Simulation summary

Conduction electrons in monoclinic Ti3O5(OH)2 (C2/m, No. 12) was studied in HSE06 + spin-orbit coupling, where its 900 K Seebeck coefficient when doped to 1e+18 carriers per cubic centimeter equals -769 μV K⁻¹, its 900 K Seebeck coefficient when doped to 1e+19 carriers per cubic centimeter equals -571 μV K⁻¹, its 900 K Seebeck coefficient when doped to 1e+20 carriers per cubic centimeter equals -372 μV K⁻¹ and its 900 K Seebeck coefficient when doped to 1e+21 carriers per cubic centimeter equals -176 μV K⁻¹.

Within r2SCAN + spin-orbit coupling, conduction electrons in tetragonal CoGa3 (P42/mnm, No. 136) (remark: The undoped crystal's own electrons and holes change the coefficient by 10 μV/K or more up to 10²¹ per cm³ at 300 K, up to 10²¹ at 600 K and up to 10²¹ at 900 K, and the second set's often at heavier doping and lower temperature too. Those values hang on the overlap, and on giving electrons and holes the same relaxation time) is found to have a 900 K Seebeck coefficient when doped to 1e+18 carriers per cubic centimeter of -31 μV K⁻¹, a 900 K Seebeck coefficient when doped to 1e+19 carriers per cubic centimeter of -31 μV K⁻¹, a 900 K Seebeck coefficient when doped to 1e+20 carriers per cubic centimeter of -31 μV K⁻¹ and a 900 K Seebeck coefficient when doped to 1e+21 carriers per cubic centimeter of -33 μV K⁻¹.